Within r²SCAN+rVV10, monoclinic NiVSe4 (No. 10) is found to have a PDOS(EF) of nickel 3d orbitals per eV per atom of Ni of 0.20, a PDOS(EF) of vanadium 3d orbitals per eV per atom of V of 0.76 and a PDOS(EF) of selenium 4p orbitals per eV per atom of Se of 0.31. hexagonal Ba3Zn2Ga4 (No. 187) was studied in r²SCAN, where its PDOS(EF) of barium 5d orbitals per eV per atom of Ba equals 0.49, its PDOS(EF) of zinc 3d orbitals per eV per atom of Zn equals 0.009, its PDOS(EF) of gallium 4s orbitals per eV per atom of Ga equals 0.013 and its PDOS(EF) of gallium 4p orbitals per eV per atom of Ga equals 0.44. orthorhombic Hf2NiC (No. 63) was studied in r²SCAN, where its PDOS(EF) of hafnium 5d orbitals per eV per atom of Hf equals 0.45, its PDOS(EF) of nickel 3d orbitals per eV per atom of Ni equals 0.35 and its PDOS(EF) of carbon 2p orbitals per eV per atom of C equals 0.12. Within r²SCAN, monoclinic Pt19Ge12 (No. 5) is found to have a PDOS(EF) of platinum 5d orbitals per eV per atom of Pt of 0.24, a PDOS(EF) of germanium 4s orbitals per eV per atom of Ge of 0.063 and a PDOS(EF) of germanium 4p orbitals per eV per atom of Ge of 0.23. Within r²SCAN, orthorhombic Pt2PdGe (No. 69) is found to have a PDOS(EF) of platinum 5d orbitals per eV per atom of Pt of 0.18, a PDOS(EF) of palladium 4d orbitals per eV per atom of Pd of 0.10, a PDOS(EF) of germanium 4s orbitals per eV per atom of Ge of 0.014 and a PDOS(EF) of germanium 4p orbitals per eV per atom of Ge of 0.060. orthorhombic HoRu2SiC (No. 63) was studied in r²SCAN, where its PDOS(EF) of holmium 5d orbitals per eV per atom of Ho equals 0.39, its PDOS(EF) of ruthenium 4d orbitals per eV per atom of Ru equals 0.66, its PDOS(EF) of silicon 3p orbitals per eV per atom of Si equals 0.16 and its PDOS(EF) of carbon 2p orbitals per eV per atom of C equals 0.14. Within r²SCAN, AuSn3As2 (Immm) is found to have a PDOS(EF) of gold 5d orbitals per eV per atom of Au of 0.075, a PDOS(EF) of tin 5s orbitals per eV per atom of Sn of 0.11, a PDOS(EF) of tin 5p orbitals per eV per atom of Sn of 0.34, a PDOS(EF) of arsenic 4s orbitals per eV per atom of As of 0.035 and a PDOS(EF) of arsenic 4p orbitals per eV per atom of As of 0.45. Within r²SCAN, monoclinic MgSc2NbN4 (No. 10) is found to have a PDOS(EF) of scandium 3d orbitals per eV per atom of Sc of 0.17, a PDOS(EF) of niobium 4d orbitals per eV per atom of Nb of 0.57 and a PDOS(EF) of nitrogen 2p orbitals per eV per atom of N of 0.071. orthorhombic GdRu2SiC (No. 63) was studied in r²SCAN, where its PDOS(EF) of gadolinium 5d orbitals per eV per atom of Gd equals 0.39, its PDOS(EF) of gadolinium 4f orbitals per eV per atom of Gd equals 0.025, its PDOS(EF) of ruthenium 4d orbitals per eV per atom of Ru equals 0.67, its PDOS(EF) of silicon 3p orbitals per eV per atom of Si equals 0.17 and its PDOS(EF) of carbon 2p orbitals per eV per atom of C equals 0.14. Within r²SCAN, tetragonal Nb2Pd (No. 129) is found to have a PDOS(EF) of niobium 4d orbitals per eV per atom of Nb of 0.81 and a PDOS(EF) of palladium 4d orbitals per eV per atom of Pd of 0.24. orthorhombic NbSe3 (No. 63) was studied in r²SCAN+rVV10, where its PDOS(EF) of niobium 4d orbitals per eV per atom of Nb equals 0.52 and its PDOS(EF) of selenium 4p orbitals per eV per atom of Se equals 0.17. rhombohedral VRh4Ge2 (No. 166) was studied in r²SCAN, where its PDOS(EF) of vanadium 3d orbitals per eV per atom of V equals 0.49, its PDOS(EF) of rhodium 4d orbitals per eV per atom of Rh equals 0.27, its PDOS(EF) of germanium 4s orbitals per eV per atom of Ge equals 0.006 and its PDOS(EF) of germanium 4p orbitals per eV per atom of Ge equals 0.077. Within r²SCAN, orthorhombic La3Pt4Si4 (No. 71) is found to have a PDOS(EF) of lanthanum 5d orbitals per eV per atom of La of 0.79, a PDOS(EF) of lanthanum 4f orbitals per eV per atom of La of 0.083, a PDOS(EF) of platinum 5d orbitals per eV per atom of Pt of 0.34 and a PDOS(EF) of silicon 3p orbitals per eV per atom of Si of 0.44. orthorhombic Sc5Mg2Co2 (No. 64) was studied in r²SCAN, where its PDOS(EF) of scandium 3d orbitals per eV per atom of Sc equals 0.80 and its PDOS(EF) of cobalt 3d orbitals per eV per atom of Co equals 0.52. Within r²SCAN, trigonal La6Rh20P13 (No. 147) is found to have a PDOS(EF) of lanthanum 5d orbitals per eV per atom of La of 0.61, a PDOS(EF) of lanthanum 4f orbitals per eV per atom of La of 0.083, a PDOS(EF) of rhodium 4d orbitals per eV per atom of Rh of 0.78 and a PDOS(EF) of phosphorus 3p orbitals per eV per atom of P of 0.32. Within r²SCAN, tetragonal YPd5Al2 (No. 139) is found to have a PDOS(EF) of yttrium 4d orbitals per eV per atom of Y of 0.24, a PDOS(EF) of palladium 4d orbitals per eV per atom of Pd of 0.15 and a PDOS(EF) of aluminum 3p orbitals per eV per atom of Al of 0.27.